First-principles data

Formula; Space group; Functional; Result
La3Pt2Zn2Si4; Immm; r²SCAN; "interband ε2 (0.5 eV) 47; interband ε2 (0.75 eV) 34; interband ε2 (1 eV) 26; interband ε2 (1.25 eV) 21; interband ε2 (1.5 eV) 14; interband ε2 (2 eV) 17"
WMoRu6; #187; r²SCAN; "interband ε2 (0.5 eV) 131; interband ε2 (0.75 eV) 50; interband ε2 (1 eV) 50; interband ε2 (1.25 eV) 48; interband ε2 (1.5 eV) 39; interband ε2 (2 eV) 41"
HfCuBi; #139; r2SCAN+rVV10; "interband ε2 (3 eV) 14; interband ε2 (5 eV) 8.8"
TiPdAuAl; #216; r²SCAN; "interband ε2 (0.5 eV) 26; interband ε2 (0.75 eV) 39; interband ε2 (1 eV) 32; interband ε2 (1.25 eV) 18; interband ε2 (1.5 eV) 14; interband ε2 (2 eV) 12"
TaMoPt2; #123; r²SCAN; "interband ε2 (3 eV) 18; interband ε2 (5 eV) 13"
Pd7Bi3; C2/m; r²SCAN; "interband ε2 (3 eV) 11; interband ε2 (5 eV) 7.4"
TbNiSn; #62; r²SCAN; "interband ε2 (0.5 eV) 34; interband ε2 (0.75 eV) 19; interband ε2 (1 eV) 20; interband ε2 (1.25 eV) 20; interband ε2 (1.5 eV) 18; interband ε2 (2 eV) 14"
La3Ag4Al4; #71; r²SCAN; "interband ε2 (0.5 eV) 87; interband ε2 (0.75 eV) 45; interband ε2 (1 eV) 28; interband ε2 (1.25 eV) 19; interband ε2 (1.5 eV) 13; interband ε2 (2 eV) 11"
LaCu2Al9; #141; r²SCAN; "interband ε2 (0.5 eV) 197; interband ε2 (0.75 eV) 130; interband ε2 (1 eV) 94; interband ε2 (1.25 eV) 62; interband ε2 (1.5 eV) 44; interband ε2 (2 eV) 25"
CaAu2Ge2; #139; r²SCAN; "interband ε2 (0.5 eV) 22; interband ε2 (0.75 eV) 19; interband ε2 (1 eV) 15; interband ε2 (1.25 eV) 9.1; interband ε2 (1.5 eV) 7.8; interband ε2 (2 eV) 9.3"
HoCd3; #63; r²SCAN; "interband ε2 (0.5 eV) 61; interband ε2 (0.75 eV) 46; interband ε2 (1 eV) 32; interband ε2 (1.25 eV) 31; interband ε2 (1.5 eV) 24; interband ε2 (2 eV) 15"
IrAl4Ge; #141; r²SCAN; "interband ε2 (3 eV) 22; interband ε2 (5 eV) 9.9"